DFT results

Crystal & System & Theory & Remark & Result \\
\hline
solid Fe(C7H4F6P)2 & molecular crystal, space group C2/c, 2 formula units per primitive cell & r2SCAN-D4//rev-vdW-DF2 & the same calculation in rev-vdW-DF2 missed its lab check on differences between like compounds & static sublimation energy without vibrational contributions 106.5 kJ/mol; enthalpy of sublimation at 298 K 101.7 kJ/mol; D4 dispersion contribution to the static sublimation energy 69.2 kJ/mol \\
sublimation Ti2(C11H17)2F6(s) → Ti2(C11H17)2F6(g) (C11H17 has SMILES CCc1c(C)c(C)[c-](C)c1C) & molecular crystal, space group P21/c, Z = 8 in the primitive cell & r2SCAN+rVV10//rev-vdW-DF2 & the same calculation in rev-vdW-DF2 missed its lab check on differences between like compounds & static sublimation energy without vibrational contributions 165.6 kJ/mol; ΔH$_{sub}$(298 K) estimated as ΔE$_{static}$ − 2RT 160.6 kJ/mol \\
solid PbZn(hfac)4 & molecular crystal, space group P21/c, 8 formula units per primitive cell, an ordered model of a disordered crystal & rev-vdW-DF2 & this method missed its lab check on differences between like compounds; the crystal wasn't fully relaxed; this functional's sublimation energies depend on the pseudopotentials & static sublimation energy without vibrational contributions 173.3 kJ/mol; ΔH$_{sub}$(298 K) estimated as ΔE$_{static}$ − 2RT 168.3 kJ/mol; negative of the intermolecular contribution to the lattice energy (−U$_{inter}$) 199.5 kJ/mol; energy of the gas-phase optimised molecule relative to the isolated molecule in its crystal conformation -26.2 kJ/mol \\
solid Ti(C13H21)(C7H7) (C13H21 has SMILES CC(C)(C)c1cc[c-](C(C)(C)C)c1, C7H7 has SMILES C1=CC=C[CH-]C=C1) & molecular solid, space group: P21/c, formula units per primitive cell: 4, packing: hypothetical, from the Zr analog & rev-vdW-DF2 & this method missed its lab check on differences between like compounds; this functional's sublimation energies depend on the pseudopotentials & static sublimation energy without vibrational contributions 123.6 kJ/mol; ΔH$_{sub}$(298 K) estimated as ΔE$_{static}$ − 2RT 118.7 kJ/mol; negative of the intermolecular contribution to the lattice energy (−U$_{inter}$) 125.5 kJ/mol; energy of the gas-phase optimised molecule relative to the isolated molecule in its crystal conformation -1.9 kJ/mol \\
solid Sc(C12H19N2)3 (C12H19N2 has SMILES CC(C)N=C(C#CC1CC1)[N-]C(C)C) & molecular crystal, space group P-1, 2 formula units per primitive cell, hypothetical packing copied from the Ho analogue, an ordered model of a disordered crystal & rev-vdW-DF2 & this method missed its lab check on differences between like compounds; this functional's sublimation energies depend on the pseudopotentials & static sublimation energy without vibrational contributions 197.5 kJ/mol; ΔH$_{sub}$(298 K) estimated as ΔE$_{static}$ − 2RT 192.6 kJ/mol; negative of the intermolecular contribution to the lattice energy (−U$_{inter}$) 222.8 kJ/mol; energy of the gas-phase optimised molecule relative to the isolated molecule in its crystal conformation -25.3 kJ/mol \\
formation of one gas-phase Hg$_2$I$_4$ molecule from 2 formula units of solid HgI$_2$ & 8-formula-unit primitive cell of the layered I41/amd crystal & r2SCAN-D4//rev-vdW-DF2 & the same calculation in rev-vdW-DF2 missed its lab check on differences between like compounds & static sublimation energy without vibrational contributions 124.9 kJ/mol; enthalpy of sublimation at 298 K 119.9 kJ/mol \\
solid Mo(C12H10N3)2(NtBu)2 (C12H10N3 has SMILES c1ccc(N=N[N-]c2ccccc2)cc1) & molecular crystal, space group P21/c, Z = 4 in the primitive cell & r2SCAN+rVV10//rev-vdW-DF2 & the same calculation in rev-vdW-DF2 missed its lab check on differences between like compounds & static sublimation energy without vibrational contributions 186.0 kJ/mol; ΔH$_{sub}$(298 K) estimated as ΔE$_{static}$ − 2RT 181.0 kJ/mol \\